orthorhombic Si₂GeO₆ (C222, no. 21) was studied in DFT-r2SCAN (remark: doubtful: the cell and its end members may not have kept one structure), where its energy of mixing from SiO2 and GeO2 in the P6222 structure equals 3.659 meV/atom.